Simulation summary

| crystal | space group | case | functional | result | measured |
|---|---|---|---|---|---|
| Ge1 N2 Ti4 | Cmcm | - | mTASK | D(E) averaged from about 0.4 eV below to about 0.4 eV above EF 0.435 states/eV per atom | - |
| Au3 Cu1 Ge8 Hf4 | I4̄2m | - | BEEF-vdW | D(E) averaged from about 0.4 eV below to about 0.4 eV above EF 0.390 states/eV per atom | - |
| epsilon-Co | P4₁32 | -3.6% (001) biaxial strain | DFT-r2SCAN | D(E) averaged from about 0.4 eV below to about 0.4 eV above EF 0.852 states/eV per atom; spin polarisation of the electronic states near the Fermi level -71.89 %; highest spin magnetic moment among all atomic sites 1.841 μB | unstrained Co (P63/mmc): ordered moment = 1.72 μB (for Co, 0 K, neutron diffraction) |
| C8 Nb3 Si5 | P3m1 | -1.2% [11̄00] uniaxial strain | DFT-PBEsol | D(E) averaged from about 0.4 eV below to about 0.4 eV above EF 0.356 states/eV per atom; strain energy Es 1.999 meV per atom; stress along the uniaxial loading direction (positive for tension) -4.135 GPa | - |